Computed values

r2SCAN+rVV10 predicts that C11H14ClN3O3S in P-1 has a mean electron effective mass of 9.00 electron masses.
DFT-r2SCAN gives Ga4TiO8 in C2/m a mean electron effective mass of 2.00 electron masses.
r2SCAN+rVV10 gives Sr2CaSnH2 in Cmcm a mean electron effective mass of 0.27 electron masses.
r2SCAN+U predicts that AgMo2O2(PO4)(P2O7) in P21/c has a mean electron effective mass of 6.20 electron masses.
r2SCAN+rVV10 gives Rb2K2HgP2 in R-3m a mean electron effective mass of 0.32 electron masses.
r2SCAN+rVV10 gives AlICl6 in P21 a mean electron effective mass of 8.00 electron masses.
DFT-r2SCAN predicts that FrSm(SeO4)2 in P-3 has a mean electron effective mass of 0.59 electron masses.
r2SCAN+rVV10 gives C14H12N4O3 in P-1 a mean electron effective mass of 8.70 electron masses.
r2SCAN+U gives TlCrP2O7 in P21/c a mean electron effective mass of 5.00 electron masses.
r2SCAN+U predicts that Mn3TiSb2(PO4)6 in P1 has a mean electron effective mass of 4.00 electron masses.
r2SCAN+U predicts that Ag3UI2Br6 in C2/m has a mean electron effective mass of 9.80 electron masses.
DFT-r2SCAN predicts that Li4PtHfO6 in C2 has a mean electron effective mass of 2.60 electron masses.